Calculations on Y6InSi2Se3 (No. 12) with r2SCAN+rVV10 yield an avg. Bader charge (Y) of 1.70 e, an avg. Bader charge (In) of -1.56 e, an avg. Bader charge (Si) of -2.08 e and an avg. Bader charge (Se) of -1.50 e.
Calculations on intermetallic Ba2Au3Al4Sn (No. 115) with r²SCAN yield an avg. Bader charge (Ba) of 1.24 e, an avg. Bader charge (Au) of -2.20 e, an avg. Bader charge (Al) of 1.28 e and an avg. Bader charge (Sn) of -0.98 e.
Calculations on cesium gadolinium zinc sulfide (CsGdZnS3) (No. 63) with r2SCAN+rVV10 yield an avg. Bader charge (Cs) of 0.83 e, an avg. Bader charge (Gd) of 1.93 e, an avg. Bader charge (Zn) of 0.86 e and an avg. Bader charge (S) of -1.20 e.
With r2SCAN+rVV10, we obtain for barium yttrium palladium selenide (BaYPdSe3) (No. 11) an avg. Bader charge (Ba) of 1.44 e, an avg. Bader charge (Y) of 1.95 e, an avg. Bader charge (Pd) of -0.04 e and an avg. Bader charge (Se) of -1.12 e.
Calculations on ErMoO4Br (No. 2) with r²SCAN yield an avg. Bader charge (Er) of 2.25 e, an avg. Bader charge (Mo) of 2.78 e, an avg. Bader charge (O) of -1.08 e and an avg. Bader charge (Br) of -0.70 e.
With r2SCAN+rVV10, we obtain for C9H11BBrF4FeO2Sb (No. 2) an avg. Bader charge (Fe) of 0.73 e, an avg. Bader charge (Sb) of 1.40 e, an avg. Bader charge (H) of 0.11 e, an avg. Bader charge (B) of 2.52 e, an avg. Bader charge (C) of 0.05 e and an avg. Bader charge (O) of -1.19 e.
Calculations on Y2BC2 (No. 139) with r²SCAN yield an avg. Bader charge (Y) of 1.78 e, an avg. Bader charge (B) of 1.42 e and an avg. Bader charge (C) of -2.49 e.
Calculations on La4P3Se (No. 65) with r2SCAN+rVV10 yield an avg. Bader charge (La) of 1.68 e, an avg. Bader charge (P) of -1.78 e and an avg. Bader charge (Se) of -1.39 e.
With r2SCAN+rVV10, we obtain for C12H12BiCl3N2 (P-1) an avg. Bader charge (N) of -1.37 e, an avg. Bader charge (H) of 0.08 e, an avg. Bader charge (C) of 0.17 e, an avg. Bader charge (Bi) of 1.76 e and an avg. Bader charge (Cl) of -0.65 e.
Calculations on V4AuC2As (No. 187) with r²SCAN yield an avg. Bader charge (V) of 1.35 e, an avg. Bader charge (Au) of -0.88 e, an avg. Bader charge (C) of -1.80 e and an avg. Bader charge (As) of -0.93 e.
Calculations on lanthanum iron cobalt boride (LaFeCo3B) (No. 191) with r²SCAN yield an avg. Bader charge (La) of 1.35 e, an avg. Bader charge (Fe) of 0.04 e, an avg. Bader charge (Co) of -0.29 e and an avg. Bader charge (B) of -0.52 e.
With r2SCAN+U, we obtain for CaCr3O(PO4)3 (P21/m) an avg. Bader charge (Ca) of 1.69 e, an avg. Bader charge (Cr) of 1.96 e, an avg. Bader charge (P) of 3.89 e and an avg. Bader charge (O) of -1.48 e.
Calculations on calcium cobalt ruthenium boride (CaCoRuB2) (No. 119) with r²SCAN yield an avg. Bader charge (Ca) of 1.44 e, an avg. Bader charge (Co) of -0.09 e, an avg. Bader charge (Ru) of -0.54 e and an avg. Bader charge (B) of -0.40 e.
With r²SCAN, we obtain for intermetallic V2W3Cr (No. 65) an avg. Bader charge (V) of 0.75 e, an avg. Bader charge (W) of -0.57 e and an avg. Bader charge (Cr) of 0.23 e.
With r²SCAN, we obtain for lithium beryllium chloride (Li2BeCl4) (No. 62) an avg. Bader charge (Li) of 0.92 e, an avg. Bader charge (Be) of 1.72 e and an avg. Bader charge (Cl) of -0.89 e.
With r2SCAN+U, we obtain for actinium iron tin oxide (Ac2FeSnO6) (No. 14) an avg. Bader charge (Fe) of 1.46 e, an avg. Bader charge (Ac) of 2.28 e, an avg. Bader charge (Sn) of 2.50 e and an avg. Bader charge (O) of -1.42 e.